compound & space group & functional & remark & DOS within ~0.2 eV of E$_F$ [states/eV per atom] \\
\hline
P$_2$O$_2$Se & #139 & DFT-r2SCAN & doubtful & 0.077 \\